Pd2PtAg in R-3m by r2SCAN → formation energy from the elements 0.0 eV/atom
Ni7Te3 in I4/mmm, no. 139 by r²SCAN+rVV10 → formation energy from the elements 0.0 eV/atom
NaLu2AuO4 in R-3m by r2SCAN → magnetization M 0.0 μB per atom
Zn2Hg2U in I4/mmm, no. 139 by PBE → calculated density 11.57 g/cm3, cohesion energy 1.57 eV/atom, density of states at the Fermi level 0.89 per eV per atom
MgNa6Se3S in P6_3mc, no. 186, gap: HSE06, wavelength: 589, thickness: 500 by r²SCAN+rVV10 with independent particles and HSE06's gap → high-frequency dielectric constant ε_∞ in the independent-particle approximation 3.85
BiAcRa2O6 in Fm-3m, no. 225 by r2SCAN → calculated density 8.87 g/cm3, E_hull (compound itself excluded from the hull) 15 meV per atom, cohesion energy 5.07 eV/atom
Os5Re2B4 in R-3m, no. 166 by r2SCAN → Young's modulus 606 GPa
CuNa2Sb in Cmcm, no. 63 by HSE06 → calculated band gap E_g 1.0 eV
Ge2AsP3 in Pnma, no. 62 by r2SCAN → volume 24 Å³/atom
Fe2CaO2S2 in P2_1/c, no. 14 by r2SCAN → maximum atomic magnetic moment μ_max 3.29 μB, saturation magnetic polarisation J_s 0.00 T, magnetic energy difference ΔE = E_other − E_FM (lowest-energy other order) -453.5 meV per magnetic atom
cesium silver bismuth iodide (Cs2AgBiI6) in P-3m1, no. 164 by r²SCAN+rVV10 → calculated density 5.24 g/cm3, E_hull (compound itself excluded from the hull) 7 meV per atom, cohesion energy 2.60 eV/atom
MnRbF6 in P-1, no. 2 by r²SCAN+U → volume 15 Å³/atom
ScNaSbBr in P4/mmm, no. 123, no spin by r2SCAN → calculated density 4.33 g/cm3, cohesion energy 3.67 eV/atom, density of states at the Fermi level 0.07 per eV per atom
Cs6I5 in C2/m, no. 12 by r2SCAN → formation energy from the elements -1.6 eV/atom
MnNiS2 in R-3m, no. 166 by r2SCAN → calculated smallest valence-to-conduction band separation at the same k-point 1.12 eV
BiLi4S2Br3 in R-3m, no. 166 by HSE06 → calculated band gap E_g 2.4 eV
NiCuO2 in P4/mmm, no. 123 by r²SCAN+U → calculated density 6.99 g/cm3, E_hull (compound itself excluded from the hull) 95 meV per atom, density of states at the Fermi level 0.35 per eV per atom
HS2O4Cl3 in P-1, no. 2 by r²SCAN+D4 → calculated density 2.09 g/cm3, E_hull (compound itself excluded from the hull) 109 meV per atom
ZnIn2SnN4 in I-42m by r2SCAN → magnetization M 0.0 μB per atom
AlInN2 in Pmc2_1, no. 26 by r2SCAN → volume 13 Å³/atom
BaH3N in P2_1/m, no. 11 by r2SCAN → magnetization M 0.0 μB per atom
perovskite VNaF3 by r2SCAN → calculated density 3.60 g/cm3, E_hull (compound itself excluded from the hull) -11 meV per atom, cohesion energy 4.71 eV/atom
ZnRh2Mn in Fm-3m, no. 225 by r2SCAN → calculated density 10.01 g/cm3, E_hull (compound itself excluded from the hull) -34 meV per atom, cohesion energy 4.36 eV/atom, density of states at the Fermi level 0.60 per eV per atom
FeMnKAs2 in Cccm, no. 66 by r2SCAN → volume 23 Å³/atom
RhCuRb2Br6 in Fm-3m, no. 225 by r²SCAN+rVV10 → magnetization M 0.0 μB per atom
magnesium tin nitride (MgSnN2) in R-3m, no. 166 by PBE → calculated density 6.15 g/cm3, E_hull (compound itself excluded from the hull) 96 meV per atom, cohesion energy 4.04 eV/atom
Cs3Sr2MgBi3 in Cmme by r²SCAN+rVV10 → volume 45 Å³/atom
α-zirconium nitride iodide by HSE06 → calculated smallest valence-to-conduction band separation at the same k-point 2.19 eV, calculated energy gap including spin-orbit interaction 2.03 eV
magnesium nitride (Mg3N2) in P-3m1, no. 164 by HSE06, on r²SCAN+rVV10's cells → ΔE_g (HSE06) at 1% in-plane tensile strain -122 meV
Ga2CdGeN4 in Pmn2_1, no. 31 by r²SCANh → calculated band gap E_g 2.5 eV
Al3Mo2 in P-3m1, no. 164 by r2SCAN → elastic shear modulus 49 GPa, Young's modulus 131 GPa
cobalt trifluoride (CoF3) in I4/mcm, no. 140 by HSE06 → maximum atomic magnetic moment μ_max 3.16 μB, saturation magnetic polarisation J_s 0.00 T, magnetic energy difference ΔE = E_other − E_FM (lowest-energy other order) -180 meV per magnetic atom [experiment: CoF3 (rhombohedral VF3 type, R-3c): ordered moment 4.4 μB (for Co, neutron diffraction)]